Computed values

Calculations on Al$_{Mg}$ in Sr-Mg-Rh compound SrMg$_2$Rh$_2$ [I4/mmm] (sublattice concentration 1/10) with HSE06 yield a substitutional energy of -1.37 eV.
Calculations on Se substituting for Br in Cs2GeCl5Br [I4mm] (1 in 4) with PBEsol yield a computed largest energy gap near the Fermi level of 0.893 eV and a computed occupied-unoccupied gap of 0.000 eV.
Calculations on a (001)-oriented slab of zirconium disulfide (roughly 13 angstroms thick) with HSE06 yield a computed band gap E$_g$ of 1.23 eV.
Calculations on neutral V$_{Co}$ (14-fold site) in Ti-Co-Cu compound Ti$_5$Co$_6$Cu [C2/m] (pure-element reservoirs, 24-atom supercell) with HSE06 (remark: doubtful: it includes the strain energy of another functional's geometry) yield a defect formation enthalpy ΔH$_f$ of 0.58 eV.
Calculations on the (11-20) surface of Pt2Pd7 [P-31m] (9.5 Å film) with PBEsol yield a density of states within about 0.2 eV of the Fermi energy of 1.974 states/eV per atom.
With HSE06, we obtain for a (001) slab of scandium manganese germanide ScMnGe [P4/nmm] (slab thickness = 20.2 Å) (remark: doubtful) a work function of 2.88 eV.
With EV93, we obtain for a (010) slab of CdZn$_4$Se$_4$Te [Imm2] (slab thickness = 6.2 Å) an ionization potential of 4.66 eV.
With r2SCAN+rVV10, we obtain for a (100) slab of Al$_5$P$_3$Sb$_2$ [Imm2] (slab thickness = 8.1 Å) (remark: doubtful: it includes the strain energy of another functional's geometry) a specific surface energy of 0.89 J/m².